Calculated properties

Calculations on gaseous WFCl5⁺ (doublet, cation of: pentachlorofluorotungsten) with ωB97X-D3(BJ) yield a W–F distance of 1.834 Å, a shortest center-to-ligand W-Cl distance of 2.187 Å, a longest center-to-ligand W–Cl distance of 2.406 Å, a smallest chlorine–tungsten–chlorine angle of 64 °, a maximum bond angle θ(Cl-W-Cl) of 157 ° and a smallest ∠(Cl–W–F) of 84 °.
Calculations on gaseous WF6 with PBE0-D3(BJ) yield a r(W-F) between the central atom and the ligand of 1.831 Å, an IAO charge on the central W of 2.49 e and a Q_Bader of the central W of 3.57 e.
Calculations on gaseous WF3(OH) (name: trifluoro(hydroxo)tungsten) with ωB97X-D3(BJ) yield a center-to-ligand W-F separation of 1.841 Å, a W–O distance of 1.823 Å, a smallest fluorine–tungsten–fluorine angle of 89 °, a maximum bond angle θ(F-W-F) of 160 °, a smallest ∠(F–W–O) of 94 ° and a widest F–W–O angle of 159 °.
With ωB97X-V, we obtain for the product adduct in the gas-phase ligand-exchange reaction of WOF4 with AlH3 to give WH(O)F3 and AlH2F (calculated as a singlet) a d(W–F) for the bond broken by the reaction of 2.23 Å, a MBO of the W–F bond that breaks in the reaction of 0.27, a d(Al–H) for the bond broken by the reaction of 4.19 Å, a MBO of the Al–H bond that breaks in the reaction of 0.00, a r_W–H (bond formed during the reaction) of 1.70 Å and a Mayer bond order for the tungsten–hydrogen bond established in the course of the reaction of 0.97.
With ωB97X-D3(BJ), we obtain for the abstraction transition state of WF5(g) + H(g) → WF4(g) + HF(g) (on the singlet surface) (remark: spin-contaminated) a length of the breaking W–F bond of 1.94 Å, a breaking-bond W-F MBO of 0.78, a forming H–F bond length of 1.42 Å and a Mayer bond order of the forming H-F bond of 0.18.